{"formula": "CoAl", "sg": "Pm-3m", "case": "cleavage on the (111) plane, cut between atomic planes 0.81 Å apart, with Al outermost on one side and Co on the other", "xc": "r2SCAN+rVV10 on r2SCAN geometries", "remark": "not checked against measurements; alternating moments, which are left out, would lower it", "ideal work of separation W_sep to create two unrelaxed surfaces [J/m^2]": 6.90, "maximum traction under rigid separation (estimated at the r2SCAN peak-traction opening) [GPa]": 40.7}
{"formula": "bcc W(110)/melt-quenched TiN/bcc W(110) junction with a TiN thickness of about 5 Å", "case": "lowest-E of 3 small models, layers in order from the bottom up, parallel close-packed rows", "xc": "DFT-r2SCAN", "remark": "this method missed its lab check; a learned potential made the glass; the film has reacted with the leads", "rigid W_sep at the weakest rigid cut [J/m^2]": 5.19, "relaxed W_sep at the weakest rigid cut [J/m^2]": 3.95, "W_sep (rigid), lower W to TiN [J/m^2]": 6.52, "unrelaxed work of separation of the TiN/upper W interface [J/m^2]": 5.89}
{"formula": "about 10 Å of melt-quenched W2N sandwiched between fcc Rh(111) contacts", "case": "minimum energy among 3 small samples, stack listed from the bottom, parallel close-packed rows, electrodes aligned with each other", "xc": "DFT-PBEsol", "remark": "the same calculation in r2SCAN missed its lab check; a learned potential made the glass", "rigid W_sep at the weakest rigid cut [J/m^2]": 4.14, "relaxed W_sep at the weakest rigid cut [J/m^2]": 4.04, "W_sep (rigid), lower Rh to W2N [J/m^2]": 5.96, "unrelaxed work of separation of the W2N/upper Rh interface [J/m^2]": 6.21}